YbGa2N2 (P6_3/mmc) by r²SCAN → bulk modulus 137 GPa
BeGaBO4 (I-4) by r²SCAN, Reuss's bound at 300 K → bulk modulus in the Reuss approximation at room temperature from the r2SCAN meta-GGA 166.2 GPa
Pt6AsS11 (P2/m), temperature: 300 by Boltzmann equation in r²SCAN → average lattice thermal conductivity at room temperature from the Boltzmann transport equation with r2SCAN 42.42 W/(m K), lattice thermal conductivity along the least conductive direction at room temperature (r2SCAN) 2.61 W/(m K), ratio of the largest to the smallest principal lattice thermal conductivity at room temperature calculated with r2SCAN 33.5, r2SCAN average phonon linewidth-to-frequency ratio at room temperature 0.3 %, coherence fraction κ_C/(κ_P + κ_C) at room temperature from r2SCAN BTE calculations 0.47 %
Li3Se4 (P-1) by r²SCAN+rVV10 → bulk modulus 26 GPa
diniobium nitride (P-3m1), spin-orbit: if heavy by phonons alone in r²SCAN, at 300 K → resistivity due to electron-phonon scattering at room temperature 17.53 μΩ-cm, electronic mean free path ℓ at room temperature from r²SCAN, with any spin–orbit coupling correction included 6.1 nm; vs observed: Nb2N (β, hexagonal close-packed, P63/mmc): resistivity = 142 μΩ cm
PtAu2Al6 (I4/mmm) by r²SCAN → calculated density 7.80 g/cm³, signed distance to the hull of all other phases (positive above) 2 meV per atom, E_coh 4.43 eV per atom, DOS at the Fermi level 0.34 per eV per atom
Th3Os (Cmcm) by r²SCAN → ΔH_f -0.2 eV per atom
TiNb2V2O6 (Cmcm) by r²SCAN+U → bulk modulus 197 GPa
ScNb2MoC3H (R3m) by r²SCAN → magnetic moment per atom 0.0 μB/atom
(11-20) MgSi10C10 surface (R3m) by r²SCAN → E_surf 3.0 J m⁻²
Be2GeSiN4 (C2221) by HSE → HSE06 lattice thermal conductivity in the a direction at room temperature from the phonon BTE 65.86 W/(m K), HSE06 phonon thermal conductivity in the b direction at room temperature from Boltzmann transport theory 58.72 W/(m K), κ_L along c at room temperature (HSE06, phonon BTE) 80.31 W/(m K), HSE06 BTE mean free path Λ_50 at 50% thermal conductivity accumulation at room temperature 373.4 nm, Tr(κ_L)/3 of the isotope-pure crystal at room temperature from the phonon Boltzmann equation with HSE06 74.41 W/(m K), proportion of heat-carrying phonon scattering due to 4-phonon interactions at room temperature (Peierls-Boltzmann equation, HSE06 hybrid functional) 1.4 %
Sr2ZrTi(BO3)4 (R-3) by DD-RSH-CAM with spin-orbit coupling → calculated electronic band gap 6.8 eV